Computed values

Compound  Symmetry  Case  Theory  Result
Mn-Co-Pt compound Mn3Co3Pt2  P-4m2  -  PET-OMat-S (machine-learned potential)  bulk modulus 149 GPa
WSSe  P-3m1  uniaxial strain ε = -1.5% along [11-20]  GFN1-xTB (tight binding)  volume 17.8 Å³/atom
KNbO3 (potassium niobium oxide)  Pm-3m  under biaxial strain of -1% in the (001) plane  MACE-MPA-0 (machine-learned potential)  energy relative to the unstrained cell 3.257 meV/atom; mean in-plane stress, positive in tension -4.001 GPa
ordered In0.5Al0.5Sb  P3m1  -  GW (G₀W₀@LDA)  calculated band gap 0.86 eV
alpha′-Ga2S3  Cc  -  PBE  lowest optical phonon at the zone centre (negative if imaginary) 69.65 cm⁻¹
Co-Rh-Al compound CoRhAl  P3m1  -  RPBE  magnetic moment 0.37 μB/atom
La-Sc-Ta compound La2ScTa  Pmm2  in the La2ScV lattice  SCAN  density of states within about 0.2 eV of the Fermi level 1.362 states/eV per atom; mean Fermi velocity 2.480 10⁵ m/s
Sr2Si (strontium silicide)  Fm-3m  in the Ca2Si lattice  r2SCAN+D3(BJ)  shear modulus (Hill average) 19.19 GPa; Young's modulus (Hill average) 52.16 GPa; elastic constant C11 95.54 GPa; elastic constant C12 44.59 GPa; elastic constant C44 15.86 GPa